AuInSn (#216), (110) surface plane, 7.0 Å film | LDA | surface energy σ 0.86 J/m^2
RuCuAl₄ (#123), (101) surface plane, 6.7 Å film | PBEsol | surface energy σ 1.39 J/m^2
AgAuS₂ (#12), (010) surface plane, 5.4 Å film | LDA (remark: doubtful: it includes the strain energy of another functional's geometry) | surface energy σ 1.20 J/m^2
Ta₃Au₂ (#139), (001) surface plane, 7.6 Å film | r²SCAN | surface energy σ 1.83 J/m^2
MgRuGa (#107), (110) surface plane, 13.5 Å film | PBEsol | surface energy σ 1.61 J/m^2
silicon carbide (#38), (010) surface plane, 9.4 Å film | HSE06 (remark: doubtful: it includes the strain energy of another functional's geometry) | surface energy σ 2.69 J/m^2; vs measured: SiC (phase not stated): mean surface energy = 2.8 J/m² (ceramic)
Pd₃Ag₄ (#71), (010) surface plane, 5.9 Å film | r²SCAN | surface energy σ 1.37 J/m^2
HfPd4In3 (I4/mmm), (100) surface, 9.3 Å film | r²SCAN | surface energy σ 1.11 J/m^2
Sr₂LaF₈ (#71), (001) surface plane, 12.1 Å film | r²SCAN | surface energy σ 0.69 J/m^2
In₅NP₃As (#160), (112̄0) surface plane, 8.1 Å film | PET-OMat-S (machine-learned potential) | surface energy σ 0.43 J/m^2
LaIrRhAs₂ (#129), (100) surface plane, 8.6 Å film | MACE-MPA-0 (machine-learned potential) | surface energy σ 0.88 J/m^2
D024 TiNi₃, (0001) surface plane, 6.2 Å film | SevenNet-l3i5 (machine-learned potential) | surface energy σ 1.82 J/m^2
Ta₂SnO₆ (#12), (110) surface plane, 10.6 Å film | HSE06 (remark: doubtful: the cells may differ in a second way, such as a distortion that only some of them made, so their differences needn't come from the stated change) | surface energy σ 0.51 J/m^2
ε-Cu₃Sn (#59), (001) surface plane, 4.8 Å film | r²SCAN | surface energy σ 0.81 J/m^2
SrAu₄CuGa₂ (#166), (101̄0) surface plane, 5.1 Å film | r²SCAN | surface energy σ 0.70 J/m^2
V3Ga2 (P4/mbm), (100) surface, 9.8 Å film | r2SCAN+SOC (remark: doubtful: it includes the strain energy of another functional's geometry) | surface energy σ 2.58 J/m^2
D03 Ta₃W, (110) surface plane, 6.9 Å film | optB88-vdW (remark: doubtful: it includes the strain energy of another functional's geometry) | surface energy σ 2.77 J/m^2
Zr₅TiZn₆ (#65), (010) surface plane, 13.8 Å film | PBEsol | surface energy σ 1.90 J/m^2
InAl₄P₂As₃ (#8), (010) surface plane, 8.0 Å film | PET-OMat-S (machine-learned potential) | surface energy σ 0.70 J/m^2
Mg₂Cd₃S₄Se (#160), (112̄0) surface plane, 8.2 Å film | rev-vdW-DF2 (remark: doubtful: it includes the strain energy of another functional's geometry) | surface energy σ 0.54 J/m^2
SrMgPd (Pnma), (100) surface, 11.3 Å film | r2SCAN+D3(BJ)-ATM | surface energy σ 1.03 J/m^2
WRu₃ (#139), (100) surface plane, 5.7 Å film | PBEsol | surface energy σ 3.55 J/m^2
BaAu6Ge (R-3m), (11-20) surface, 10.2 Å film | PBEsol | surface energy σ 0.88 J/m^2
Sr₅AgZn₄ (#123), (110) surface plane, 5.4 Å film | PBEsol | surface energy σ 0.54 J/m^2